First-principles data

[HSE06 (partly with r2SCAN force constants) + T-matrix and Boltzmann transport] 4H-SiC (space group P63mc), Zr on C's site, 4H polytype, quasi-cubic (k) C site, charge +2, Zr relaxed off the site, no free-carrier scattering, averaged over directions (remark: the same calculation in r2SCAN missed its lab check on dopants that give free carriers; the defect's scattering is probably a little low; from a small supercell, whose images affect the defect strongly): threshold defect concentration (lowering the lattice thermal conductivity at 300 K by 10%) = 1.4e+18 cm⁻³, threshold defect concentration (lowering the lattice thermal conductivity at 300 K by 50%) = 1.9e+19 cm⁻³